Calculated properties

r2SCAN+rVV10 predicts that francium gadolinium copper sulfide (FrGdCuS3) [Cmcm] has a formation energy per atom of -1.5 eV per atom.